Calculations on NbFe₂Pt (space group P4/mmm) with r²SCAN yield an electric field gradient V_zz at Pt of -4.04 ×10²¹ V/m² and a (V_xx − V_yy)/V_zz at the Pt site of 0.00.
With r2SCAN + SOC, we obtain for V₆FeCo (space group P4/mmm) a μ_orb of Fe (spins ∥ c) of 0.031 Bohr magnetons, a μ_orb of Co (spins ∥ c) of 0.020 Bohr magnetons, a m_orb(Fe) for M ∥ a of 0.031 Bohr magnetons and a m_orb(Co) for M ∥ a of 0.020 Bohr magnetons.
Calculations on the monoclinic BiSe₂(100)/tetragonal BaWO₄(001) heterojunction with r2SCAN+rVV10 with HSE06 band edges yield an E_v(BiSe₂) - E_v(BaWO₄) of 3.35 eV and an E_c(BiSe₂) - E_c(BaWO₄) of -2.17 eV.
Calculations on the 189Os Mössbauer parameters of Ca₂Os₂Ge₂C (space group C2/m) with r²SCAN yield an Os Mössbauer isomer shift with respect to the ¹⁸⁹Ir source of -0.32 mm/s, an e²qQ for Os of -4.04 mm/s, an electric field gradient V_zz at Os of -5.68 ×10²¹ V/m² and a (V_xx − V_yy)/V_zz at the Os site of 0.20.
Calculations on NiRhIr2 (space group I-4m2) with r²SCAN yield a Curie–Weiss temperature of 164 K.
With r2SCAN+U, we obtain for MnGeO₃ (space group Pmma) a DOS effective mass m_d* of the conduction band of 0.34 mₑ, a conduction band effective density of states N_c at 300 K of 5e+18 cm^-3, an energy of the next same-spin conduction band above the lowest conduction band of 1.90 eV, an effective mass of holes of 5.5 mₑ, a hole DOS mass m_dh of 7.8 mₑ and an effective density of states for holes at T = 300 K of 5.5e+20 cm^-3.
With r²SCAN, we obtain for CrCo₂Ir (space group Ama2) an Ir NQCC (absolute value) of 205 MHz and a highest Ir NQR frequency of 111 MHz.
With r²SCAN, we obtain for Ca3Pu2ZrN6 (space group C2/m) a Pu 6d electron count per atom (filled states) of 1.7, a plutonium 6d band centre (filled states only, valence band top at zero) of -3.18 eV, a Pu 5f electron count per atom (filled states) of 4.9, a plutonium 5f band centre (filled states only, valence band top at zero) of -1.29 eV, a Zr 4d electron count per atom (filled states) of 2.1 and a zirconium 4d band centre (filled states only, valence band top at zero) of -3.07 eV.
With r2SCAN+rVV10, we obtain for Rb₂LiHgBr₅ (space group Cmc2₁) a Hg NQCC (absolute value) of 183 MHz and a highest Hg NQR frequency of 94.7 MHz.
Calculations on Al on Si's site in akimotoite (MgSiO3) (space group R-3) (in the growth that favours it most) with r2SCAN with HSE06 band edges (remark: further charges may be stable) yield a defect formation energy at mid-gap of -0.86 eV.
With r2SCAN with HSE06 band edges, we obtain for C on O's site in Ba3(VO)2(PO4)4 (space group P-1) (site 2i at 0.05 0.48 0.13, in equilibrium with the phases into which the crystal would decompose) (remark: further charges may be stable) a defect formation energy of the +3 charge state for E_F at the valence band edge of 0.46 eV and a defect formation energy of the +2 charge state for E_F at the valence band edge of 1.52 eV.
Calculations on the V_Cu⁰ defect in Sr₂Cu₂CoO₂S₂ (space group I4/mmm) (Cu-rich chemical potentials) with r²SCAN yield an E_form of 0.01 eV.
With r2SCAN + SOC, we obtain for V₅Ir₄Pd (space group P4/mmm) a magnetocrystalline anisotropy constant of 0.47 MJ/m³ and a MAE of 0.20 meV per magnetic atom.
With r²SCAN, we obtain for Sr₂Al (space group I4/mmm) a (ρλ)_max (worst transport axis) of 115 ×10⁻¹⁶ Ω m².
With r²SCAN, we obtain for NiAu₆Zn₁₂ (space group R3̄m) an electric field gradient V_zz at Au of -17.8 ×10²¹ V/m² and a (V_xx − V_yy)/V_zz at the Au site of 0.80.
In experiments on FeNi (L1_0, P4/mmm), the magnetic anisotropy constant is 1.3 MJ/m³ (298 K). With r2SCAN + SOC, we obtain for FeNi (space group Pmmn) a magnetocrystalline anisotropy constant of 0.47 MJ/m³, a MAE of 0.033 meV per magnetic atom, an anisotropy field of 0.65 T, a magnetic hardness parameter √(K/(μ₀M_s²)) of 0.42 and an upper limit of the energy product of 610 kJ/m³.
With r2SCAN + SOC, we obtain for Tl2CrCl5 (space group P4/mmm) a μ_orb of Cr (spins ∥ c) of -0.013 Bohr magnetons and a m_orb(Cr) for M ∥ a of -0.019 Bohr magnetons.
With G0W0 from PBE, we obtain for BaV₂O₆·H₂O (space group P2₁2₁2₁) (based on the r2SCAN crystal structure) a calculated smallest valence-to-conduction band separation at the same k-point of 5.41 eV.
Calculations on CaPt3Ga2 (space group P6/mmm) with r²SCAN yield a T_vis of a 10 nm film of 28 %.
Calculations on the V_B defect in Ca₃BN₃ (space group P4/mmm) with r2SCAN with HSE06 band edges yield a (0/+1) defect level above the top of the valence band of 0.66 eV and a (0/+1) defect level below the bottom of the conduction band of 0.66 eV.
Calculations on K₃Co₂F₇ (space group C2) (absolute temperature 300 K) with r2SCAN+U yield an ω at 50% κ_ph accumulation of 65 cm-1 and an ω at 90% κ_ph accumulation of 289 cm-1.
Calculations on HgCd₂O₃ (space group Imm2) with HSE06 + SOC yield an intrinsic σ/τ along the a axis at 300 K of 0.0098 ×10¹⁸ per Ω m s, an intrinsic σ/τ along the a axis at 600 K of 0.37 ×10¹⁸ per Ω m s, an intrinsic σ/τ along the a axis at 900 K of 1.4 ×10¹⁸ per Ω m s, an intrinsic b-axis conductivity per unit relaxation time (σ_b/τ) at T = 300 K of 0.0097 ×10¹⁸ per Ω m s, an intrinsic b-axis conductivity per unit relaxation time (σ_b/τ) at T = 600 K of 0.36 ×10¹⁸ per Ω m s and an intrinsic b-axis conductivity per unit relaxation time (σ_b/τ) at T = 900 K of 1.4 ×10¹⁸ per Ω m s.
Calculations on Ca4YO(BO3)3 (space group Cm) (at 300 K) with r²SCAN yield a grain-interior phonon thermal conductivity parallel to a at 100 nm grain size of 1.6 W m⁻¹ K⁻¹ and an intragrain lattice thermal conductivity along c for a grain size of 100 nm of 2.2 W m⁻¹ K⁻¹.
Calculations on the 119Sn Mössbauer parameters of La₄NiSn (space group P2₁/m) with r²SCAN yield a Sn isomer shift relative to CaSnO₃ or SnO₂ of 1.88 mm/s, a tin quadrupole splitting Δ of 0.46 mm/s, an electric field gradient V_zz at Sn of -5.41 ×10²¹ V/m² and a (V_xx − V_yy)/V_zz at the Sn site of 0.34.